Calculated properties

When tetragonal KHCl2 (I4/mcm) is calculated with DFT (LDA), the computed lowest direct band-gap energy E_dir is 5.526 eV.
We ran DFT-PBEsol on GaBAsSb (Pmm2) and found that its B_0 is 81 GPa.
We ran DD-r2SCANH on half-Heusler NbIrSn (+1.6% (001) biaxial strain) and found that its computed lowest direct band-gap energy E_dir is 1.433 eV.
When orthorhombic ordered GaAs0.2Sb0.8 (Imm2) is calculated with hybrid DFT (HSE06), the computed lowest direct band-gap energy E_dir is 0.650 eV. In experiments on GaAs0.2Sb0.8 (alloy, F-43m), the band gap is 0.68 eV (polycrystal, 300 K, optical).
When rhombohedral YScP2 (R-3m) is calculated with PET-OMAD-S (machine-learned potential), the modulus of rigidity (Hill average) is 60.42 GPa, the VRH Young's modulus is 148.6 GPa, the single-crystal elastic constant C11 is 167.6 GPa, the single-crystal elastic constant C12 is 46.58 GPa, the single-crystal elastic constant C13 is 61.09 GPa and the single-crystal elastic constant C33 is 150.6 GPa.
We ran DFT (LDA) on trigonal Cr3Co4Ge2 (P-3m1) and found that its magnetic moment is 0.72 μB per atom.
When tetragonal La2ZnGa (P4/mmm) is calculated with DFT-PBEsol, the minimum optical phonon frequency ω_min at the Γ point (imaginary modes negative) is 78.15 1/cm.
We ran DFT (r2SCAN) on Pb4SiGe5 (Cm) (on the lattice of Sn4SiGe5) and found that its mean nearest-neighbour distance is 2.509 Å and its average distance from the Pb site to its 4 nearest neighbors is 2.748 Å.
We ran DFT (r2SCAN) on orthorhombic LaAg2Zn2 (Fmmm) and found that its volume per atom is 20.8 Å3/atom.
We ran DFT-PBEsol on TaFeCoSi (F-43m) and found that its single-crystal elastic constant C12 is 211.8 GPa, its single-crystal elastic constant C44 is 106.7 GPa, its largest atomic spin magnetic moment is 1.087 μB, its Poisson's ratio ν_H in the Hill approximation is 0.349, its longitudinal sound velocity v_l (polycrystalline) is 5.761 km/s and its polycrystalline transverse sound velocity is 2.777 km/s.
When PtPd6Ag (Fm-3m) (on the lattice of PtPd6Cu) is calculated with DFT (r2SCAN), the electron-phonon coupling strength λ is 0.291 and the electronic mean free path at T = 300 K is 8.366 nm.
We ran DFT (r2SCAN) on triclinic BeCu2GeTeSe3 (P1) and found that its average distance from Se to its 4 nearest neighbors is 2.377 Å.
We ran DFT-PBEsol on monoclinic LuTaS4 (C2/c) and found that its volume per atom is 20.2 Å3/atom.
We ran hybrid DFT (HSE06) on BaRu2Sn2 (I4/mmm) and found that its minimum optical phonon frequency ω_min at the Γ point (imaginary modes negative) is 75.80 1/cm.
We ran DFT (r2SCAN) on tetragonal Ta2V (P4/nmm) and found that its electronic DOS in a window of about ±0.2 eV centered on the Fermi energy is 1.395 states/eV per atom.
We ran DFT (r2SCAN) on tetragonal IrRh (I41/amd) and found that its product of resistivity and electron mean free path in the ab plane is 4.019 10⁻¹⁶ Ω m² and its c-axis resistivity scaling figure of merit (ρ_0λ) is 4.809 10⁻¹⁶ Ω m².